{"compound": "Al7P6As", "space_group": "R3m, rhombohedral", "system": "As_{Al}^{×} defect (site 4 of 7), 56-atom supercell, referenced to the pure elements", "method": "HSE", "remark": "doubtful: it includes the strain energy of another functional's geometry", "defect formation energy [eV]": 3.14}
{"compound": "Hf3S2SeTe3", "space_group": "P31m, trigonal", "system": "Se_{Te}^{×} defect, 27-atom supercell, referenced to the pure elements", "method": "r2SCAN+rVV10", "defect formation energy [eV]": -0.85}
{"compound": "TiW2Mo4Al intermetallic", "space_group": "R-3m, rhombohedral", "system": "Al_{Ti}^{×} defect, 32-atom supercell, referenced to the pure elements", "method": "HSE", "remark": "doubtful: it includes the strain energy of another functional's geometry", "defect formation energy [eV]": 0.74}
{"compound": "In5Al3Sb8 (indium aluminum antimonide)", "space_group": "Cm, monoclinic", "system": "V_{In}^{×} defect (site 4 of 5), 48-atom supercell, referenced to the pure elements", "method": "r2SCAN+rVV10", "remark": "doubtful: it includes the strain energy of another functional's geometry", "defect formation energy [eV]": 2.58}
{"compound": "Y3Zn2Ga intermetallic", "space_group": "P4/mmm, tetragonal", "system": "V_{Zn}^{×} defect, 24-atom supercell, referenced to the pure elements", "method": "r2SCAN+D3(BJ)", "defect formation energy [eV]": 1.48}
{"compound": "Nb6PdGa intermetallic", "space_group": "Pm-3, cubic", "system": "Pd_{Ga}^{×} defect, 32-atom supercell, referenced to the pure elements", "method": "MACE-MPA-0 (machine-learned potential)", "defect formation energy [eV]": -0.02}
{"compound": "PtPd5Ag4", "space_group": "P4/mmm", "system": "neutral O interstitial, 40-atom cell, from the pure elements", "method": "GGA-PBEsol", "defect formation energy [eV]": 1.34}
{"compound": "Sc2PtPd intermetallic", "space_group": "Fm-3m, cubic", "system": "Pd_{Pt}^{×} defect, 32-atom supercell, referenced to the pure elements", "method": "PET-MAD-S 1.6 (machine-learned potential)", "defect formation energy [eV]": 0.88}
{"compound": "Ge8S3Se4Te", "space_group": "Pm", "system": "neutral S vacancy (site 3 of 3), 32-atom cell, from the pure elements", "method": "rev-vdW-DF2", "remark": "doubtful: it includes the strain energy of another functional's geometry", "defect formation energy [eV]": 2.41}
{"compound": "YScN2 (yttrium scandium nitride)", "space_group": "Pmm2, orthorhombic", "system": "V_{Sc}^{×} defect (site 2 of 4), 32-atom supercell, referenced to the pure elements", "method": "r²SCAN", "defect formation energy [eV]": 9.65}
{"compound": "Mg2Hg2ZnS5 (magnesium mercury zinc sulfide)", "space_group": "Cm, monoclinic", "system": "Hg_{S}^{×} defect (next to 1 Hg and 3 Mg), 30-atom supercell, referenced to the pure elements", "method": "MACE-MPA-0 (machine-learned potential)", "defect formation energy [eV]": 3.04}
{"compound": "CuAsO4", "space_group": "C2/c, monoclinic", "system": "Cu_{As}^{×} defect, 36-atom supercell, referenced to the pure elements", "method": "r²SCAN", "defect formation energy [eV]": 6.24}
{"compound": "Ba3CaSe4 (barium calcium selenide)", "space_group": "P4/mmm, tetragonal", "system": "V_{Se}^{×} defect (next to 2 Ba and 4 Ca), 32-atom supercell, referenced to the pure elements", "method": "SevenNet-l3i5 (machine-learned potential)", "defect formation energy [eV]": 2.53}
{"compound": "HfNb2VN4 (hafnium niobium vanadium nitride)", "space_group": "P3m1, trigonal", "system": "v_{N}^{×} defect (next to 3 Hf, 1 N and 3 V), 32-atom supercell, referenced to the pure elements", "method": "MS-PBEl", "remark": "doubtful: it includes the strain energy of another functional's geometry", "defect formation energy [eV]": 2.44}
{"compound": "TiRu3Al2 intermetallic", "space_group": "P4/mmm, tetragonal", "system": "Ru_{Al}^{×} defect, 24-atom supercell, referenced to the pure elements", "method": "r²SCAN", "remark": "doubtful", "defect formation energy [eV]": 2.24}
{"compound": "Ga4Al2P5As", "space_group": "P3m1, trigonal", "system": "V_{Ga}^{×} defect (site 1 of 4), 36-atom supercell, referenced to the pure elements", "method": "SevenNet-0 (machine-learned potential)", "defect formation energy [eV]": 3.04}
{"compound": "Re2SeTe3", "space_group": "P-1, triclinic", "system": "Re_{i}^{×} defect, 36-atom supercell, referenced to the pure elements", "method": "HSE", "remark": "doubtful: it includes the strain energy of another functional's geometry", "defect formation energy [eV]": 4.68}
{"compound": "La2Pd4As3Te", "space_group": "P-4m2, tetragonal", "system": "V_{As}^{×} defect (5-fold site), 30-atom supercell, referenced to the pure elements", "method": "PET-OMat-S (machine-learned potential)", "defect formation energy [eV]": 2.00}
{"compound": "Al6As5Sb", "space_group": "Pmm2", "system": "neutral As-on-Sb antisite, 48-atom cell, from the pure elements", "method": "HSE", "remark": "doubtful: it includes the strain energy of another functional's geometry", "defect formation energy [eV]": -0.82}
{"compound": "Sn2Ge5", "space_group": "P1", "system": "neutral Ge-on-Sn antisite (site 2 of 4), 28-atom cell, Sn-rich", "method": "DFT-LDA", "remark": "doubtful: it includes the strain energy of another functional's geometry", "defect formation energy [eV]": 0.06}
{"compound": "InGa5As5Sb", "space_group": "Pm, monoclinic", "system": "Cu_{i}^{×} defect, 24-atom supercell, referenced to the pure elements", "method": "AM05", "remark": "doubtful: it includes the strain energy of another functional's geometry", "defect formation energy [eV]": 1.84}
{"compound": "SnGeSi4", "space_group": "P3m1, trigonal", "system": "V_{Si}^{×} defect (site 7 of 8), 36-atom supercell, referenced to the pure elements", "method": "GGA-PBEsol", "defect formation energy [eV]": 0.96}
{"compound": "Al6N4PSb", "space_group": "Cm", "system": "neutral Al vacancy (site 2 of 6), 24-atom cell, from the pure elements", "method": "GGA-PBEsol", "defect formation energy [eV]": 1.37}
{"compound": "TiMo5IrAg", "space_group": "Pmm2", "system": "neutral Ag vacancy, 32-atom cell, from the pure elements", "method": "HSE", "remark": "doubtful: it includes the strain energy of another functional's geometry", "defect formation energy [eV]": 1.56}
{"compound": "SrTaNO2", "space_group": "Pm", "system": "neutral O vacancy (site 2 of 6), 30-atom cell, from the pure elements", "method": "MACE-MPA-0 (machine-learned potential)", "defect formation energy [eV]": 6.00}
{"compound": "Y3PtPd2Sn3 intermetallic", "space_group": "P31m, trigonal", "system": "Pt_{Pd}^{×} defect, 27-atom supercell, referenced to the pure elements", "method": "MACE-MPA-0 (machine-learned potential)", "defect formation energy [eV]": -0.53}
{"compound": "Pd2Sn4Sb (palladium tin antimonide)", "space_group": "R-3m, rhombohedral", "system": "Sn_{Sb}^{×} defect, 28-atom supercell, referenced to the pure elements", "method": "LAK", "remark": "doubtful: it includes the strain energy of another functional's geometry", "defect formation energy [eV]": -0.06}
{"compound": "Hf2TaSe6 (hafnium tantalum selenide)", "system": "V_{Hf}^{×} defect in a sheet, 27-atom supercell, referenced to the pure elements", "method": "r²SCAN", "defect formation energy [eV]": 5.34}
{"compound": "Ta2MoS5Se", "system": "V_{Ta}^{×} defect in a sheet, 36-atom supercell, referenced to the pure elements", "method": "GAM", "remark": "doubtful: it includes the strain energy of another functional's geometry", "defect formation energy [eV]": 5.11}
{"compound": "Rb2As2SSe3", "space_group": "P1, triclinic", "system": "S_{i}^{×} defect, 32-atom supercell, referenced to the pure elements", "method": "HSE", "defect formation energy [eV]": 0.39}
{"compound": "Sc5Se4 (scandium selenide)", "space_group": "I4/m, tetragonal", "system": "V_{Se}^{×} defect, in the scandium-rich limit, using a cell of 27 atoms", "method": "PET-OMat-S (machine-learned potential)", "defect formation energy [eV]": 1.23}
{"compound": "NbTi5Si6", "space_group": "Immm", "system": "neutral Ti vacancy (site 2 of 3), 24-atom cell, from the pure elements", "method": "r2SCAN+SOC", "remark": "doubtful: it includes the strain energy of another functional's geometry", "defect formation energy [eV]": 1.86}